formula  space group  case  functional  remark  result  measured
Hf6In2N  P-3m1, no. 164  -  OFR2  doubtful: it includes the strain energy of another functional's geometry  formation enthalpy -0.58 eV/atom  -
ScRhPtSn  I-4m2  Ag substituting for Rh, 1 in 8  DFT-r2SCAN  -  energy of substitution 1.49 eV  -
ordered In0.75Ga0.25Te  R-3m, no. 166  -  DFT-PBEsol  -  elastic modulus C33 67.46 GPa; elastic modulus C44 23.01 GPa; Poisson's ratio νH in the Hill approximation 0.333; longitudinal acoustic velocity (polycrystalline average) 3.272 km/s; vt (polycrystal) 1.637 km/s; Debye temperature (elastic) 180.1 K  -
BaAuO2  R-3m  (11-20) surface, 6.3 Å film  BEEF-vdW  doubtful: it includes the strain energy of another functional's geometry  specific surface energy 0.42 J m-2  -
BaSr2AlO  Pmmm, no. 47  neutral missing strontium atom (V_Sr), 30-atom supercell, elemental reference states  DFT (LDA)  -  energy of formation 1.53 eV  -
Sc3As2S  -  (010)-oriented film, approximately 8 Å thick, with La on the outermost Sc sites  BEEF-vdW  -  near-Fermi-level density of states (DOS, window half-width ≈ 0.2 eV) 0.474 states/eV per atom  -
VMo2TaS8  Imm2, no. 44  neutral missing sulfur atom (Va_S) (site 3 of 4), 24-atom host supercell  HSE06+D3(BJ)  -  near-Fermi-level density of states (DOS, window half-width ≈ 0.4 eV) 0.109 states/eV per atom; near-EF spin polarization -59.53 %; net μ_spin per cell 3.949 μB; max. atomic spin moment ms 1.434 μB  -
CoPd3  I4/mmm, no. 139  -  mBEEF  -  near-Fermi-level density of states (DOS, window half-width ≈ 0.2 eV) 0.964 states/eV per atom; average band velocity magnitude at EF 3.440 10⁵ m/s; near-EF spin polarization -63.54 %; max. atomic spin moment ms 2.230 μB  CoPd3 (phase not stated): ordered moment 2 μB (for Co, neutron diffraction)